DFT results

With DD-PBE0 on HSE06 geometries, we obtain for interstitial Si in 4H-SiC (P63mc) (4H polytype, charge +3, spin 1/2, about C3v symmetry, nucleus: C with 4 Si at 1.87 to 1.90 Å, 4.7 Å from the atom with the most spin, mean of 3 alike) (remark: this charge is never the stable one) an isotropic ¹³C hyperfine coupling a of 6.17 MHz, an axial ¹³C hyperfine coupling b (A∥ = a + 2b) of 0.80 MHz and a net spin on the atom (in its Voronoi cell) of 0.008 electrons.
Calculations on Hf0.5Zr0.5O2 (Pca2₁) doped with Ge at 6.25% of the cation sublattice (biaxially strained (-2%) (111) film, single Hf15Zr15Ge2O64 SQS, coherent polarization reversal by exchange of the polar and nonpolar spacer layers) with r2SCAN+rVV10 (remark: not checked against measurements) yield a switching barrier of 19.2 meV per formula unit, an energy of the reversed state relative to the start, with the dopants left in place of -0.3 meV per formula unit, a spontaneous polarization (half the charge switched along c) of 47.8 μC/cm² and a spontaneous polarization (normal to the film) of 28.6 μC/cm².
Calculations on an O atom (neighbours Ga at 1.83 Å (which has 3 O), Ga at 1.88 Å (5 O), In at 2.13 Å (5 O); 3.09 Å from the defect) at an O vacancy (charge +1; the missing O was bonded to 2 Ga and 1 Zn; nearest metals Ga at 1.8 Å, Zn at 2.0 Å, In at 2.5 Å, Ga at 3.0 Å and Zn at 3.2 Å) in amorphous In-Ga-Zn-O (In:Ga:Zn = 2:3:1) with HSE06 on r2SCAN geometries (remark: a learned potential made the glass; it may ionize in a larger cell; this form is never the stable one in HSE06) yield a net s spin on the atom (in its PAW sphere) of 0.007 electrons and a net p spin on the atom (in its PAW sphere) of 0.030 electrons.
Calculations on bcc Mo asymmetric Σ75 (3 -4 0)/(2 -11 10) GB, 52.2° misorientation, with interstitial H (stability rank 107 (of 210 sites, from the most stable down) by ML interatomic potential, 0.67 solute atoms per nm² of area) with r2SCAN + Landauer transport (remark: this method missed its lab check on pure metals' clean boundaries) yield a specific resistance added to the clean boundary's of 0.013 fΩ m², a specific resistance of 0.957 fΩ m², a mean electron reflection probability (incident from the (3 -4 0) grain) of 53.4 %, a mean electron reflection probability (incident from the (2 -11 10) grain) of 52.6 % and a Landauer conductance per area of 0.5536 ×10¹⁵ S/m².